Relaxed structures from a DFT study of a Si vacancy near the interface of Al2O3 on 4H-SiC(0001)

They can include metastable forms and reference structures, such as a clean host or a free molecule. Learned potentials proposed many of the starting structures, and made any amorphous part.

A periodic cell (Al50C75H4O81Si74, charge -1, net moment 1 μB), relaxed in r2SCAN:
284
Lattice="11.0974 0 0 -0.4268 11.0892 0 0.2194 0.2714 24.2736" pbc="T T T"
C 8.159 0.791 0.117
C 10.309 3.077 0.223
C 7.295 3.741 0.206
C 4.262 4.433 0.167
C 6.465 6.651 0.215
C 0.421 8.206 0.195
C 5.564 9.622 0.174
C 0.041 0.089 0.283
C 5.155 1.514 0.308
C 3.412 7.511 0.277
C 8.657 8.91 0.26
C 2.57 10.473 0.278
C 2.194 2.333 0.371
C 1.276 5.235 0.379
C 9.444 5.977 0.421
Si 6.465 0.261 0.801
Si 8.588 2.517 0.79
Si 5.589 3.267 0.84
Si 4.721 6.186 0.764
Si 6.872 8.396 0.789
Si 0.441 1.837 0.885
Si 7.713 5.447 0.896
Si 1.684 7.017 0.867
Si 3.903 9.205 0.902
Si 0.855 9.896 0.879
Si 8.984 10.679 0.853
Si 3.472 1.07 0.979
Si 2.62 4.052 1
Si 9.898 7.699 0.985
Si 10.688 4.74 1.054
C 6.452 0.298 2.717
C 8.583 2.524 2.719
C 5.586 3.271 2.744
C 4.719 6.228 2.699
C 6.89 8.441 2.708
C 9.011 10.67 2.75
C 3.456 1.061 2.821
C 0.476 1.806 2.777
C 2.603 4.027 2.844
C 7.717 5.474 2.779
C 1.732 6.973 2.771
C 9.868 7.712 2.837
C 3.872 9.208 2.773
C 0.899 9.929 2.77
C 10.702 4.744 2.88
Si 1.741 0.56 3.424
Si 9.853 1.306 3.395
Si 6.876 2.031 3.364
Si 3.898 2.79 3.439
Si 8.98 4.239 3.431
Si 6.003 5 3.384
Si 3.03 5.765 3.413
Si 8.147 7.208 3.404
Si 5.168 7.953 3.358
Si 2.168 8.697 3.415
Si 10.289 9.446 3.425
Si 7.302 10.167 3.375
Si 4.327 10.914 3.415
Si 0.894 3.515 3.463
Si 0.043 6.482 3.462
C 1.748 0.563 5.311
C 9.854 1.31 5.288
C 6.869 2.038 5.266
C 3.89 2.783 5.319
C 0.898 3.518 5.333
C 8.992 4.257 5.31
C 6.009 5.007 5.277
C 3.03 5.756 5.299
C 0.041 6.479 5.333
C 8.15 7.221 5.292
C 5.162 7.962 5.266
C 2.171 8.697 5.304
C 10.297 9.449 5.313
C 7.301 10.174 5.27
C 4.312 10.915 5.297
Si 6.447 0.315 5.919
Si 3.458 1.051 5.946
Si 0.461 1.789 5.943
Si 8.566 2.534 5.929
Si 5.605 3.28 5.921
Si 2.61 4.026 5.936
Si 7.717 5.499 5.926
Si 4.74 6.241 5.919
Si 1.745 6.975 5.946
Si 9.858 7.723 5.939
Si 6.87 8.455 5.909
Si 3.877 9.192 5.931
Si 9.004 10.674 5.928
Si 10.704 4.75 5.951
Si 0.909 9.932 5.965
C 6.439 0.316 7.799
C 3.459 1.057 7.831
C 0.465 1.788 7.813
C 8.562 2.544 7.8
C 5.614 3.291 7.796
C 2.614 4.031 7.806
C 10.704 4.75 7.829
C 7.727 5.516 7.807
C 4.743 6.242 7.801
C 1.737 6.965 7.821
C 9.861 7.73 7.818
C 6.869 8.461 7.785
C 3.866 9.191 7.817
C 9.006 10.674 7.801
C 0.926 9.931 7.864
Si 5.176 1.563 8.445
Si 2.183 2.303 8.434
Si 4.327 4.508 8.435
Si 6.447 6.747 8.443
Si 3.444 7.451 8.437
Si 8.566 8.961 8.435
Si 5.578 9.683 8.438
Si 8.137 0.815 8.471
Si 10.269 3.012 8.451
Si 7.315 3.799 8.455
Si 1.316 5.238 8.463
Si 9.433 6.008 8.454
Si 0.472 8.206 8.478
Si 10.72 11.151 8.466
Si 2.638 10.447 8.552
C 8.228 0.848 10.271
C 5.119 1.699 10.253
C 2.055 2.451 10.267
C 10.258 3.021 10.332
C 4.338 4.512 10.326
C 9.447 6.036 10.33
C 6.45 6.749 10.339
C 3.397 7.367 10.311
C 8.56 8.966 10.33
C 5.492 9.444 10.261
C 7.343 3.851 10.374
C 1.296 5.225 10.365
C 0.479 8.204 10.382
C 10.749 11.126 10.353
C 2.696 10.418 10.523
Si 0.467 1.782 10.92
Si 8.535 2.501 10.904
Si 5.656 3.308 10.914
Si 4.746 6.224 10.93
Si 6.86 8.484 10.939
Si 8.965 10.713 10.902
Si 2.634 4.043 10.955
Si 10.667 4.738 10.95
Si 7.762 5.599 11.025
Si 1.709 6.914 10.981
Si 9.843 7.755 10.966
Si 3.838 9.019 10.97
Si 0.94 9.926 11.03
Si 4.23 0.687 11.483
H 0.508 1.749 12.395
H 4.739 6.201 12.418
O 5.03 11.13 12.39
O 3.429 1.621 12.536
O 10.51 4.695 12.541
O 9.055 10.73 12.55
O 8.462 2.477 12.594
O 5.696 3.26 12.59
O 2.792 4.159 12.62
O 7.826 5.921 12.638
O 1.754 6.851 12.649
O 9.645 7.936 12.624
O 3.876 8.769 12.627
O 6.721 8.565 12.654
O 0.831 9.665 12.675
Al 5.313 9.655 13.221
Al 4.076 2.976 13.495
Al 8.048 7.496 13.565
Al 9.557 1.012 13.743
Al 9.438 4.014 13.724
Al 1.908 8.381 13.746
Al 10.137 9.415 13.712
Al 6.912 2.467 13.799
Al 2.528 5.402 13.938
O 10.366 2.555 14.193
O 10.479 11.082 14.439
O 7.882 0.979 14.525
O 5.23 2.063 14.635
O 7.796 3.806 14.61
O 8.587 8.976 14.617
O 2.591 9.888 14.608
O 3.936 4.405 14.736
O 2.817 7.01 14.771
O 0.324 8.559 14.8
Al 1.136 10.989 14.819
O 2.058 1.592 15.022
O 1.27 4.488 14.993
O 5.38 10.022 15.005
Al 0.749 2.733 15.125
O 9.792 5.21 15.077
O 7.626 6.841 15.243
Al 7.992 5.166 15.733
Al 6.663 11.117 15.754
Al 3.819 9.515 15.907
Al 0.161 5.457 16.003
Al 4.666 1.429 16.151
Al 8.133 8.397 16.244
Al 4.443 4.385 16.416
Al 2.848 7.109 16.526
Al 0.368 8.559 16.63
O 0.598 10.57 16.588
O 10.954 2.337 16.68
O 0.992 6.826 16.724
O 6.341 1.314 16.841
O 6.227 4.351 16.756
O 4.544 7.913 16.786
O 3.54 11.046 16.838
O 2.339 8.811 16.891
O 7.399 10.032 16.929
O 4.034 2.769 17.14
O 9.683 8.417 17.167
O 8.876 5.054 17.336
O 3.258 5.49 17.3
Al 0.267 0.846 17.509
Al 6.817 2.886 17.656
O 0.328 4.652 17.651
O 7.282 7.438 17.721
Al 10.014 3.533 17.761
Al 2.005 10.416 17.755
O 8.504 2.567 18.034
Al 5.609 7.745 18.186
O 1.892 1.052 18.287
Al 1.849 5.17 18.411
Al 8.638 6.474 18.366
Al 3.26 2.12 18.586
O 0.562 9.019 18.621
O 9.7 11.211 18.563
Al 7.103 10.289 18.692
O 5.532 9.448 18.878
Al 9.898 9.054 18.991
O 2.341 3.54 19.21
O 10.558 2.658 19.294
O 6.155 3.428 19.34
O 2.701 9.994 19.297
Al 9.145 1.44 19.386
O 9.809 7.224 19.439
O 7.352 0.794 19.545
O 4.591 1.166 19.452
O 5.345 6.433 19.505
O 8.185 9.297 19.622
O 1.687 6.428 19.689
Al 4.305 10.446 19.662
O 8.118 5.501 19.77
Al 1.784 8.421 19.804
Al 6.462 5.087 19.927
Al 0.965 2.856 20.126
Al 5.907 2.026 20.442
O 3.381 8.134 20.59
Al 9.419 6.275 20.932
O 1.498 1.363 21.007
Al 4.417 6.883 21.041
O 10.202 9.677 20.963
O 9.595 1.125 21.196
O 0.667 4.194 21.203
Al 1.497 5.821 21.433
Al 8.505 9.178 21.418
O 4.507 10.323 21.426
Al 11.143 0.251 21.478
O 1.367 9.093 21.499
O 4.404 2.546 21.586
O 3.414 5.469 21.598
O 11.011 6.844 21.741
O 8.271 7.388 21.722
O 7.191 2.327 21.785
O 6.428 5.129 21.773
O 5.717 7.868 21.842
O 9.236 4.686 22.019
Al 3.018 9.332 22.034
O 7.25 10.349 21.967
Al 2.957 1.441 22.114
Al 8.245 0.931 22.381
Al 7.643 3.946 22.515
Al -0.012 8.531 22.512
Al 5.737 9.586 22.487
Al 3.93 4.061 22.61
Al 6.866 6.772 22.564
Al 10.833 4.216 22.747
O 2.748 10.963 23.022
O 0.396 0.379 23.13
O 3.514 8.05 23.121
O 9.354 9.159 23.119
O 2.589 2.82 23.165
O 1.224 5.265 23.224
H 5.347 1.775 23.488
H 9.719 6.301 23.607

A periodic cell (Al50C75H4O81Si74, charge -2, net moment 2 μB), relaxed in r2SCAN:
284
Lattice="11.0974 0 0 -0.4268 11.0892 0 0.2194 0.2714 24.2736" pbc="T T T"
C 8.157 0.78 0.122
C 10.314 3.059 0.203
C 7.301 3.735 0.201
C 4.266 4.425 0.168
C 6.465 6.644 0.22
C 0.415 8.191 0.202
C 5.565 9.613 0.183
C 0.036 0.072 0.301
C 5.158 1.503 0.311
C 3.415 7.505 0.273
C 8.653 8.896 0.273
C 2.569 10.462 0.27
C 2.2 2.319 0.369
C 1.278 5.216 0.356
C 9.441 5.967 0.415
Si 6.466 0.251 0.8
Si 8.591 2.506 0.777
Si 5.594 3.259 0.83
Si 4.722 6.178 0.757
Si 1.684 7.002 0.847
Si 6.869 8.388 0.793
Si 0.443 1.824 0.877
Si 7.713 5.438 0.891
Si 3.902 9.198 0.898
Si 0.855 9.88 0.875
Si 8.977 10.668 0.857
Si 3.474 1.057 0.974
Si 2.622 4.041 0.989
Si 10.687 4.724 1.024
Si 9.895 7.685 0.984
C 6.45 0.292 2.722
C 8.583 2.518 2.715
C 5.586 3.265 2.74
C 4.717 6.223 2.699
C 6.885 8.435 2.715
C 3.456 1.052 2.82
C 0.475 1.798 2.772
C 2.601 4.02 2.836
C 7.715 5.47 2.779
C 1.732 6.963 2.761
C 9.862 7.701 2.839
C 3.871 9.203 2.774
C 0.897 9.919 2.77
C 9.003 10.662 2.756
C 10.701 4.736 2.861
Si 1.739 0.553 3.413
Si 9.851 1.3 3.386
Si 6.874 2.024 3.359
Si 3.895 2.785 3.426
Si 0.892 3.509 3.448
Si 8.98 4.234 3.418
Si 6 4.994 3.378
Si 3.028 5.757 3.404
Si 0.042 6.474 3.448
Si 8.14 7.204 3.405
Si 5.164 7.948 3.358
Si 2.168 8.688 3.407
Si 10.283 9.437 3.415
Si 7.296 10.16 3.379
Si 4.326 10.908 3.413
C 1.742 0.561 5.3
C 9.851 1.308 5.283
C 6.863 2.034 5.269
C 3.884 2.783 5.307
C 0.892 3.517 5.32
C 8.987 4.255 5.302
C 6.002 5.005 5.274
C 3.025 5.752 5.293
C 0.037 6.479 5.322
C 8.137 7.223 5.298
C 5.156 7.961 5.269
C 2.171 8.695 5.301
C 10.285 9.445 5.302
C 7.29 10.171 5.279
C 4.309 10.914 5.301
Si 6.44 0.311 5.927
Si 3.451 1.054 5.931
Si 0.461 1.791 5.929
Si 8.562 2.533 5.916
Si 5.595 3.279 5.913
Si 2.602 4.023 5.927
Si 10.7 4.752 5.935
Si 7.709 5.497 5.918
Si 4.732 6.24 5.915
Si 1.743 6.973 5.939
Si 9.849 7.72 5.93
Si 6.856 8.456 5.926
Si 3.878 9.192 5.936
Si 0.896 9.927 5.941
Si 8.997 10.671 5.915
C 6.429 0.315 7.821
C 3.446 1.063 7.807
C 0.463 1.795 7.801
C 8.558 2.548 7.793
C 5.598 3.296 7.791
C 2.599 4.029 7.798
C 10.699 4.759 7.808
C 7.718 5.513 7.795
C 4.733 6.248 7.792
C 1.736 6.971 7.81
C 9.848 7.731 7.804
C 6.85 8.468 7.815
C 3.865 9.201 7.83
C 0.9 9.927 7.824
C 8.997 10.677 7.791
Si 8.142 0.818 8.436
Si 5.152 1.575 8.441
Si 2.173 2.307 8.439
Si 10.271 3.026 8.427
Si 4.308 4.524 8.431
Si 9.423 6.009 8.444
Si 8.56 8.959 8.449
Si 10.711 11.155 8.442
Si 7.298 3.802 8.453
Si 1.311 5.248 8.453
Si 6.436 6.737 8.452
Si 3.439 7.465 8.451
Si 0.462 8.2 8.465
Si 5.559 9.678 8.514
Si 2.594 10.444 8.504
C 8.225 0.857 10.287
C 5.098 1.664 10.279
C 2.166 2.335 10.312
C 10.271 3.028 10.292
C 4.305 4.536 10.305
C 1.301 5.232 10.339
C 9.439 6.031 10.309
C 6.443 6.738 10.327
C 3.416 7.436 10.313
C 8.559 8.975 10.324
C 10.73 11.146 10.316
C 7.317 3.84 10.351
C 0.471 8.188 10.352
C 5.516 9.61 10.416
C 2.589 10.477 10.423
Si 0.472 1.799 10.898
Si 8.57 2.565 10.927
Si 5.617 3.335 10.943
Si 10.68 4.756 10.946
Si 4.737 6.26 10.948
Si 9.008 10.696 10.937
Si 3.467 1.159 11.048
Si 2.607 4.045 10.957
Si 7.771 5.581 11.043
Si 1.73 6.926 11.002
Si 9.848 7.746 10.97
Si 6.863 8.461 11.031
Si 0.888 9.903 11.006
Al 6.412 0.36 11.092
Si 3.797 9.149 11.079
H 0.514 1.763 12.367
H 4.724 6.234 12.429
O 10.552 4.68 12.523
O 3.533 1.531 12.61
O 8.544 2.58 12.569
O 5.635 3.403 12.578
O 2.757 4.13 12.607
O 7.936 5.787 12.65
O 1.753 6.805 12.645
O 9.72 7.894 12.61
O 6.906 8.329 12.619
O 3.488 8.9 12.617
O 0.784 9.674 12.628
O 9.081 10.779 12.558
O 6.536 0.886 12.695
Al 4.112 2.987 13.543
Al 8.105 7.448 13.571
Al 9.407 4.008 13.689
Al 2.066 8.481 13.711
Al 10.234 9.372 13.729
Al 9.638 0.991 13.845
Al 6.91 2.326 13.757
Al 2.518 5.443 13.93
O 10.423 2.571 14.146
O 10.548 11.056 14.448
O 7.789 3.76 14.598
O 8.702 8.925 14.623
O 8.097 1.046 14.736
O 5.275 2.195 14.702
O 3.923 4.458 14.702
O 2.555 9.987 14.75
O 2.841 7.052 14.76
O 0.398 8.554 14.79
O 1.271 4.538 14.995
Al 1.155 11.072 14.952
O 2.035 1.671 15.065
Al 0.738 2.803 15.141
O 9.795 5.198 15.051
O 7.657 6.824 15.25
O 5.136 10.673 15.529
Al 7.976 5.13 15.716
Al 6.757 11.233 15.892
Al 0.15 5.49 16.001
Al 4.847 1.255 16.131
Al 3.764 9.695 16.064
Al 8.167 8.393 16.228
Al 4.482 4.35 16.363
Al 2.881 7.154 16.509
Al 0.39 8.562 16.595
O 10.889 2.364 16.67
O 1.008 6.847 16.721
O 0.533 10.608 16.672
O 6.274 4.442 16.765
O 4.542 8.014 16.8
O 6.455 1.423 16.99
O 2.319 8.849 16.999
O 7.464 10.02 16.958
O 4.13 2.738 17.063
O 3.318 11.236 17.131
O 9.715 8.396 17.185
O 8.928 5.084 17.319
O 3.308 5.512 17.263
Al 0.168 0.895 17.553
O 0.37 4.657 17.649
Al 6.838 2.994 17.691
O 7.3 7.453 17.723
Al 10.032 3.573 17.79
Al 1.851 10.411 17.935
O 8.508 2.677 18.164
Al 5.629 7.79 18.167
Al 8.664 6.493 18.346
Al 3.3 1.973 18.395
Al 1.93 5.125 18.377
O 1.724 1.107 18.453
O 9.601 11.224 18.581
O 0.559 9.07 18.7
Al 7.143 10.315 18.715
O 5.551 9.485 18.89
Al 9.889 9.041 18.992
O 2.442 3.491 19.121
O 10.606 2.633 19.289
Al 9.134 1.492 19.432
O 6.156 3.466 19.372
O 9.83 7.227 19.448
O 2.656 10.036 19.449
O 4.599 1.174 19.489
O 5.375 6.459 19.499
O 7.369 0.801 19.623
O 1.719 6.396 19.674
O 8.189 9.278 19.654
Al 4.301 10.47 19.657
O 8.141 5.512 19.759
Al 1.791 8.378 19.828
Al 6.482 5.115 19.92
Al 1.084 2.752 20.01
Al 5.922 2.031 20.427
O 3.408 8.118 20.577
Al 9.434 6.256 20.92
Al 4.445 6.873 21.02
O 10.214 9.678 21.009
O 1.52 1.329 21.063
O 9.613 1.15 21.233
O 0.758 4.102 21.161
Al 1.518 5.764 21.392
Al 8.516 9.164 21.433
O 4.523 10.317 21.434
Al 11.152 0.26 21.499
O 1.38 8.998 21.536
O 4.441 2.545 21.62
O 3.445 5.463 21.599
O 11.022 6.792 21.74
O 8.298 7.366 21.738
O 7.2 2.33 21.804
O 6.461 5.138 21.776
O 5.735 7.861 21.847
O 9.275 4.643 21.998
Al 3.033 9.325 22.001
O 7.267 10.333 22
Al 3.002 1.43 22.096
Al 8.242 0.926 22.375
Al 7.667 3.942 22.5
Al -0.017 8.493 22.509
Al 5.741 9.575 22.486
Al 3.943 4.049 22.601
Al 6.882 6.767 22.564
Al 10.882 4.134 22.681
O 2.75 10.95 23.023
O 3.546 8.072 23.125
O 9.35 9.125 23.142
O 0.375 0.34 23.156
O 2.611 2.796 23.173
O 1.244 5.216 23.202
H 5.353 1.766 23.491
H 9.718 6.28 23.602

A periodic cell (Al50C75H4O81Si74, charge -2, net moment 2 μB), relaxed in r2SCAN:
284
Lattice="11.0974 0 0 -0.4268 11.0892 0 0.2194 0.2714 24.2736" pbc="T T T"
C 8.164 0.794 0.117
C 10.314 3.081 0.224
C 7.3 3.745 0.206
C 4.267 4.436 0.169
C 6.47 6.654 0.216
C 0.425 8.21 0.196
C 5.569 9.626 0.175
C 0.046 0.092 0.284
C 5.16 1.517 0.308
C 3.417 7.514 0.277
C 8.662 8.913 0.261
C 2.574 10.477 0.278
C 2.198 2.336 0.372
C 1.281 5.239 0.381
C 9.449 5.98 0.422
Si 6.47 0.265 0.805
Si 8.592 2.521 0.795
Si 5.594 3.27 0.845
Si 4.726 6.189 0.768
Si 6.877 8.4 0.793
Si 0.445 1.84 0.889
Si 7.718 5.45 0.901
Si 1.69 7.02 0.871
Si 3.908 9.208 0.905
Si 0.86 9.899 0.883
Si 8.989 10.682 0.857
Si 3.477 1.073 0.982
Si 2.625 4.055 1.004
Si 9.903 7.702 0.989
Si 10.694 4.743 1.059
C 6.457 0.301 2.717
C 8.588 2.527 2.72
C 5.59 3.274 2.744
C 4.724 6.231 2.7
C 6.894 8.444 2.709
C 3.461 1.064 2.821
C 0.481 1.809 2.777
C 2.607 4.03 2.845
C 7.722 5.477 2.78
C 1.737 6.976 2.772
C 9.873 7.714 2.838
C 3.877 9.211 2.772
C 0.904 9.932 2.77
C 9.015 10.673 2.751
C 10.707 4.747 2.881
Si 1.746 0.564 3.43
Si 9.857 1.309 3.402
Si 6.881 2.034 3.371
Si 3.902 2.793 3.446
Si 8.985 4.242 3.438
Si 6.008 5.003 3.391
Si 3.035 5.768 3.419
Si 8.152 7.211 3.41
Si 5.173 7.956 3.364
Si 2.173 8.7 3.42
Si 10.294 9.449 3.431
Si 7.307 10.171 3.382
Si 4.332 10.917 3.421
Si 0.899 3.517 3.471
Si 0.048 6.485 3.468
C 1.752 0.566 5.311
C 9.859 1.313 5.289
C 6.873 2.041 5.268
C 3.894 2.785 5.319
C 0.902 3.52 5.336
C 8.996 4.259 5.313
C 6.013 5.01 5.28
C 3.034 5.759 5.301
C 0.045 6.482 5.335
C 8.154 7.224 5.295
C 5.167 7.965 5.267
C 2.176 8.7 5.305
C 10.302 9.452 5.314
C 7.304 10.178 5.273
C 4.317 10.918 5.296
Si 6.449 0.32 5.931
Si 8.57 2.536 5.939
Si 5.608 3.282 5.931
Si 2.615 4.027 5.949
Si 7.721 5.501 5.933
Si 4.744 6.244 5.926
Si 9.863 7.726 5.946
Si 6.874 8.459 5.916
Si 3.882 9.197 5.938
Si 9.008 10.678 5.936
Si 3.461 1.053 5.958
Si 0.467 1.792 5.957
Si 10.71 4.751 5.96
Si 1.75 6.977 5.955
Si 0.914 9.937 5.972
C 6.439 0.322 7.807
C 3.458 1.061 7.824
C 0.47 1.79 7.815
C 8.565 2.546 7.804
C 5.617 3.293 7.799
C 2.62 4.033 7.807
C 10.709 4.752 7.832
C 7.73 5.518 7.81
C 4.748 6.247 7.803
C 1.741 6.968 7.825
C 9.866 7.732 7.821
C 6.873 8.465 7.788
C 3.87 9.196 7.82
C 9.01 10.676 7.803
C 0.93 9.934 7.864
Si 4.328 4.51 8.442
Si 6.45 6.75 8.449
Si 3.448 7.457 8.442
Si 8.571 8.965 8.439
Si 5.582 9.69 8.446
Si 8.141 0.816 8.486
Si 5.163 1.566 8.464
Si 2.186 2.308 8.491
Si 10.277 3.011 8.464
Si 7.316 3.798 8.463
Si 1.324 5.234 8.476
Si 9.438 6.008 8.459
Si 0.479 8.211 8.484
Si 10.726 11.159 8.472
Si 2.641 10.46 8.556
C 8.241 0.846 10.278
C 5.092 1.714 10.259
C 2.111 2.405 10.281
C 10.254 3.027 10.338
C 4.334 4.524 10.325
C 9.448 6.039 10.334
C 6.453 6.752 10.344
C 3.4 7.375 10.313
C 8.567 8.971 10.331
C 5.497 9.442 10.265
C 7.338 3.85 10.378
C 1.3 5.237 10.372
C 0.483 8.213 10.387
C 10.761 11.136 10.353
C 2.701 10.414 10.524
Si 0.52 1.811 10.894
Si 8.543 2.501 10.897
Si 5.642 3.309 10.905
Si 2.619 3.998 10.927
Si 10.675 4.738 10.947
Si 4.742 6.224 10.928
Si 6.865 8.489 10.937
Si 8.984 10.726 10.895
Si 7.763 5.598 11.025
Si 1.711 6.915 10.977
Si 9.848 7.759 10.963
Si 3.84 9.027 10.97
Si 0.946 9.941 11.024
Si 4.187 0.72 11.479
H 0.494 1.756 12.377
H 4.737 6.209 12.419
O 5.02 11.126 12.358
O 10.517 4.708 12.543
O 9.074 10.729 12.55
O 3.445 1.566 12.646
O 8.474 2.487 12.598
O 5.699 3.264 12.588
O 2.801 4.148 12.609
O 7.83 5.925 12.641
O 1.763 6.852 12.65
O 9.65 7.94 12.624
O 3.865 8.77 12.636
O 6.723 8.571 12.657
O 0.842 9.679 12.679
Al 5.308 9.671 13.206
Al 4.085 2.978 13.49
Al 8.053 7.506 13.556
Al 9.571 1.023 13.726
Al 9.443 4.013 13.711
Al 1.936 8.389 13.728
Al 10.147 9.426 13.699
Al 6.919 2.477 13.789
Al 2.537 5.403 13.909
O 10.372 2.563 14.204
O 10.486 11.091 14.445
O 7.895 0.986 14.522
O 7.803 3.813 14.612
O 8.598 8.985 14.616
O 2.601 9.89 14.617
O 5.257 2.089 14.653
O 3.941 4.411 14.733
O 2.83 7.01 14.766
O 0.336 8.561 14.793
Al 1.146 10.991 14.802
O 1.282 4.489 14.99
O 5.385 10.033 15
O 2.057 1.586 15.073
Al 0.756 2.736 15.125
O 9.802 5.214 15.076
O 7.638 6.851 15.244
Al 8.013 5.176 15.721
Al 6.672 11.124 15.744
Al 3.83 9.519 15.905
Al 0.176 5.461 15.99
Al 4.671 1.43 16.146
Al 8.144 8.405 16.236
Al 4.447 4.384 16.407
Al 2.858 7.109 16.517
Al 0.378 8.563 16.615
O 0.604 10.558 16.587
O 10.955 2.344 16.687
O 1.001 6.828 16.723
O 6.346 1.31 16.849
O 6.225 4.357 16.766
O 4.557 7.915 16.783
O 3.551 11.047 16.847
O 2.352 8.809 16.898
O 7.405 10.037 16.925
O 4.04 2.769 17.142
O 9.692 8.42 17.166
O 8.878 5.058 17.335
O 3.265 5.493 17.301
Al 0.275 0.842 17.489
Al 6.819 2.889 17.647
O 0.33 4.659 17.648
O 7.291 7.446 17.724
Al 10.016 3.539 17.758
Al 2.012 10.415 17.752
O 8.505 2.571 18.033
Al 5.617 7.749 18.182
O 1.893 1.051 18.286
Al 1.852 5.177 18.403
Al 8.644 6.477 18.362
Al 3.26 2.12 18.579
O 0.569 9.02 18.627
O 9.709 11.223 18.559
Al 7.109 10.296 18.686
O 5.54 9.451 18.879
Al 9.906 9.055 18.984
O 2.341 3.541 19.206
O 10.551 2.678 19.304
O 6.162 3.43 19.343
O 2.706 9.998 19.301
Al 9.15 1.448 19.382
O 9.813 7.227 19.438
O 7.358 0.797 19.548
O 4.593 1.171 19.456
O 5.353 6.437 19.505
O 8.194 9.307 19.619
O 1.692 6.429 19.69
Al 4.311 10.451 19.659
O 8.124 5.505 19.769
Al 1.792 8.423 19.803
Al 6.469 5.089 19.923
Al 0.965 2.862 20.122
Al 5.914 2.028 20.44
O 3.389 8.134 20.589
Al 9.423 6.279 20.931
O 1.501 1.369 21.007
Al 4.425 6.884 21.04
O 10.21 9.682 20.965
O 9.599 1.128 21.195
O 0.675 4.197 21.207
Al 1.503 5.824 21.433
Al 8.512 9.183 21.416
O 4.514 10.324 21.425
Al 11.146 0.257 21.478
O 1.375 9.089 21.5
O 4.41 2.55 21.588
O 3.421 5.472 21.598
O 11.014 6.847 21.741
O 8.275 7.393 21.719
O 7.196 2.33 21.786
O 6.436 5.134 21.771
O 5.723 7.871 21.842
O 9.241 4.69 22.02
Al 3.024 9.335 22.033
O 7.256 10.352 21.967
Al 2.961 1.446 22.113
Al 8.25 0.935 22.383
Al 7.648 3.95 22.517
Al -0.007 8.534 22.515
Al 5.743 9.589 22.489
Al 3.935 4.064 22.613
Al 6.873 6.776 22.565
Al 10.838 4.222 22.75
O 2.752 10.967 23.019
O 0.399 0.381 23.13
O 3.52 8.053 23.12
O 9.358 9.161 23.119
O 2.592 2.824 23.165
O 1.23 5.272 23.225
H 5.353 1.779 23.488
H 9.723 6.304 23.608
